DFT results

r²SCAN shifted to the HSE06 gap run on half-Heusler LuNiBi [F-43m] finished: long-wavelength index of refraction = 4.39, electronic dielectric constant = 19.3, n at 589 nm = 4.81, direct absorption onset at α = 1 μm⁻¹ = 0.77 eV, computed absorption onset energy minus bandgap = 0.56 eV, direct absorption onset at α = 10 μm⁻¹ = 1.29 eV
r²SCAN+rVV10 shifted to the HSE06 gap run on NbOIBr2 [C2] finished: long-wavelength index of refraction = 2.47, electronic dielectric constant = 6.10, n at 589 nm = 2.95, long-wavelength birefringence = 0.330, Δn(589 nm) = 0.645, direct absorption onset at α = 1 μm⁻¹ = 2.07 eV
r²SCAN+rVV10 shifted to the HSE06 gap run on KAgMgS2 [P2/c] finished: long-wavelength index of refraction = 2.10, electronic dielectric constant = 4.41, n at 589 nm = 2.19, long-wavelength birefringence = 0.057, Δn(589 nm) = 0.067, V-number = 16
r²SCAN+U+rVV10 shifted to the HSE06 gap run on CsRbV2Cl8 [R-3] finished: long-wavelength index of refraction = 1.68, electronic dielectric constant = 2.81, n at 589 nm = 1.71, long-wavelength birefringence = 0.001, Δn(589 nm) = 0.002, V-number = 26
r²SCAN shifted to the HSE06 gap run on Gd2W2O9 [P21/c] finished: long-wavelength index of refraction = 2.19, electronic dielectric constant = 4.78, n at 589 nm = 2.24, long-wavelength birefringence = 0.101, Δn(589 nm) = 0.117, V-number = 28
r²SCAN+rVV10 shifted to the HSE06 gap run on Be2PtBr8 [C2/m] finished: long-wavelength index of refraction = 2.43, electronic dielectric constant = 5.91, n at 589 nm = 3.03, long-wavelength birefringence = 0.253, Δn(589 nm) = 0.453, direct absorption onset at α = 1 μm⁻¹ = 2.35 eV
r²SCAN+rVV10 shifted to the HSE06 gap run on Tl2S [R3] finished: long-wavelength index of refraction = 3.43, electronic dielectric constant = 11.8, n at 589 nm = 4.40, long-wavelength birefringence = 0.102, Δn(589 nm) = 0.347, direct absorption onset at α = 1 μm⁻¹ = 1.55 eV
r²SCAN+U shifted to the HSE06 gap run on CsLuFeO3 [Cmcm] finished: long-wavelength index of refraction = 1.92, electronic dielectric constant = 3.70, n at 589 nm = 1.99, long-wavelength birefringence = 0.139, Δn(589 nm) = 0.178, direct absorption onset at α = 1 μm⁻¹ = 2.76 eV
r²SCAN+rVV10 shifted to the HSE06 gap run on Cs2Sn2O3 [I213] finished: long-wavelength index of refraction = 2.07, electronic dielectric constant = 4.29, n at 589 nm = 2.30, direct absorption onset at α = 1 μm⁻¹ = 2.17 eV, computed absorption onset energy minus bandgap = 0.03 eV, direct absorption onset at α = 10 μm⁻¹ = 3.19 eV
r²SCAN shifted to the HSE06 gap run on barium aluminum niobate [Fm-3m] finished: long-wavelength index of refraction = 2.11, electronic dielectric constant = 4.45, n at 589 nm = 2.16, V-number = 29, direct absorption onset at α = 1 μm⁻¹ = 4.65 eV, computed absorption onset energy minus bandgap = 0.16 eV
r²SCAN+rVV10 shifted to the HSE06 gap run on Cs3KNp2Se6 [C2/m] finished: long-wavelength index of refraction = 2.26, electronic dielectric constant = 5.13, n at 589 nm = 2.56, long-wavelength birefringence = 0.203, Δn(589 nm) = 0.469, direct absorption onset at α = 1 μm⁻¹ = 1.92 eV
r²SCAN shifted to the HSE06 gap run on alpha-samarium sesquisulfide finished: long-wavelength index of refraction = 2.65, electronic dielectric constant = 7.02, n at 589 nm = 2.88, long-wavelength birefringence = 0.035, Δn(589 nm) = 0.042, direct absorption onset at α = 1 μm⁻¹ = 2.06 eV